Simulation summary

formula  symmetry  case  functional  remark  largest spin moment on one atom [μB]
GeNO2  No. 6  point defect V_N[0] (site 1 of 2), 32-atom simulation cell  r²SCAN+D3(BJ)  doubtful  2.796
Mg2VI6  No. 2  -  r²SCAN+D3(BJ)-ATM  -  2.796
LaCu2F6  C2/m  (110) surface, 7.4 Å film  r²SCAN+D4  -  0.458
Li3CoO  No. 166  -  vdW-DF2  -  1.930
CaAcOsO6  No. 149  -  HSE06  -  0.677
WVO4  No. 60  (010) facet, film thickness 11.0 Å  HSE06  not the ground state  2.240
SrAgCrTe3  P21/m  (010) surface, 8.4 Å film  r²SCAN+rVV10  -  3.403
SnMoO4  No. 109  -  HSE12  not the ground state  1.327
KHoS2  R-3m  (11-20) surface, 4.0 Å film  HSE06  not the ground state  3.961
SrMn2F6  No. 162  (10-11) facet, film thickness 14.0 Å  HSE06  doubtful: the result may have an error that comes from the set-up or the analysis  4.468
K2NiO2  No. 139  (110) facet, film thickness 5.5 Å  HISS  -  1.518
Rb2AgCrCl6  No. 225  point defect Ag_Cr[0], 40-atom simulation cell  DD-r²SCANH  -  3.133